First-principles data

We ran r2SCAN meta-GGA on Na2PtH2 (I4/mmm) and found that its phonon-limited resistivity at 300 K along the best direction in r2SCAN is 24.05 μΩ cm, its ratio of the highest to the lowest resistivity by direction in r2SCAN is 17.35, its phonon-limited resistivity at 77 K by Ziman's formula in r2SCAN is 6.69 μΩ cm, its rise of the phonon-limited resistivity with temperature at 300 K in r2SCAN is 0.389 % per K, its Drude lifetime of the electrons at 300 K is 55.3 fs and its plasma energy in r2SCAN is 1.59 eV. We ran r2SCAN meta-GGA on cubic ScPdSn (F-43m, No. 216) and found that its phonon-limited resistivity at 300 K along the best direction in r2SCAN is 31.24 μΩ cm, its ratio of the highest to the lowest resistivity by direction in r2SCAN is 1, its phonon-limited resistivity at 77 K by Ziman's formula in r2SCAN is 5.14 μΩ cm, its rise of the phonon-limited resistivity with temperature at 300 K in r2SCAN is 0.36 % per K, its Drude lifetime of the electrons at 300 K in r2SCAN is 8.4 fs and its plasma energy in r2SCAN is 4.32 eV. When tetragonal CaCu2Si2 (I4/mmm, No. 139) is calculated with r2SCAN meta-GGA, the phonon-limited resistivity at 300 K along the best direction in r2SCAN is 6.87 μΩ cm, the ratio of the highest to the lowest resistivity by direction in r2SCAN is 1.41, the phonon-limited resistivity at 77 K by Ziman's formula in r2SCAN is 1.03 μΩ cm, the rise of the phonon-limited resistivity with temperature at 300 K in r2SCAN is 0.393 % per K, the Drude lifetime of the electrons at 300 K in r2SCAN is 16.2 fs and the plasma energy in r2SCAN is 5.95 eV. We ran r2SCAN meta-GGA on CaSn (Cmcm) and found that its phonon-limited resistivity at 300 K along the best direction in r2SCAN is 32.55 μΩ cm, its ratio of the highest to the lowest resistivity by direction in r2SCAN is 2.04, its phonon-limited resistivity at 77 K by Ziman's formula in r2SCAN is 7.32 μΩ cm, its rise of the phonon-limited resistivity with temperature at 300 K in r2SCAN is 0.351 % per K, its Drude lifetime of the electrons at 300 K is 14.8 fs and its plasma energy in r2SCAN is 2.90 eV. We ran r2SCAN meta-GGA on orthorhombic HfGe (Cmcm, No. 63) and found that its phonon-limited resistivity at 300 K along the best direction in r2SCAN is 22.99 μΩ cm, its ratio of the highest to the lowest resistivity by direction in r2SCAN is 1.38, its phonon-limited resistivity at 77 K by Ziman's formula in r2SCAN is 4.54 μΩ cm, its rise of the phonon-limited resistivity with temperature at 300 K in r2SCAN is 0.36 % per K, its Drude lifetime of the electrons at 300 K in r2SCAN is 13.0 fs and its plasma energy in r2SCAN is 3.78 eV. We ran r2SCAN meta-GGA on hexagonal YCuSi (P-6m2, No. 187) and found that its phonon-limited resistivity at 300 K along the best direction in r2SCAN is 21.49 μΩ cm, its ratio of the highest to the lowest resistivity by direction in r2SCAN is 1.59, its phonon-limited resistivity at 77 K by Ziman's formula in r2SCAN is 3.45 μΩ cm, its rise of the phonon-limited resistivity with temperature at 300 K in r2SCAN is 0.37 % per K, its Drude lifetime of the electrons at 300 K in r2SCAN is 10.5 fs and its plasma energy in r2SCAN is 4.35 eV. We ran r2SCAN meta-GGA on CrB-type ScSi (Cmcm) and found that its phonon-limited resistivity at 300 K along the best direction in r2SCAN is 8.78 μΩ cm and its product of density and phonon-limited resistivity at 300 K is 60.0 μΩ cm g/cm³. We ran r2SCAN meta-GGA on hexagonal AuIn (P63/mmc, No. 194) and found that its phonon-limited resistivity at 300 K along the best direction in r2SCAN is 10.39 μΩ cm, its ratio of the highest to the lowest resistivity by direction in r2SCAN is 1.37, its phonon-limited resistivity at 77 K by Ziman's formula in r2SCAN is 2.61 μΩ cm, its rise of the phonon-limited resistivity with temperature at 300 K in r2SCAN is 0.339 % per K, its Drude lifetime of the electrons at 300 K in r2SCAN is 6.8 fs and its plasma energy in r2SCAN is 7.93 eV.